Computed values

GaIn3P4 (P-43m), native P interstitial (P_i), at the allowed chemical potentials that minimize its formation energy by r2SCAN with HSE06 band edges => formation energy (EF = Eg/2) 2.58 eV
Ba2HfS2Se2 (I4/mmm), Hf-on-Ba antisite (Hf_Ba), at the allowed chemical potentials that minimize its formation energy by r2SCAN+rVV10 with HSE06 band edges (remark: further charges may be stable) => formation energy (EF = Eg/2) -0.44 eV
2H-copper aluminum oxide, C dopant on an O site (C_O), at the allowed chemical potentials that minimize its formation energy by r2SCAN with HSE06 band edges => formation energy (EF = Eg/2) 7.11 eV
chalcopyrite copper gallium diselenide, Ga vacancy (V_Ga), at the allowed chemical potentials that minimize its formation energy by r2SCAN with HSE06 band edges (remark: further charges may be stable) => formation energy (EF = Eg/2) 1.46 eV